Crystal	System	Functional	Remark	Valence-band edge referenced to that of the wurtzite film, with anion-site alignment [eV]	Conduction-band minimum (CBM) position vs. that of the WZ film, with energies lined up at the anions [eV]
Mg-Zr co-doped h-BN-like AlN (8.33% Mg, 8.33% Zr of cation sites), constrained to be planar	pinned to the wurtzite polymorph's (0001) surface mesh, biaxial in-plane strain of -2%, cation disorder from a single Al₄₀Mg₄Zr₄N₄₈ SQS	HSE06 on r²SCAN+rVV10 geometries	not checked against measurements	1.30	0.33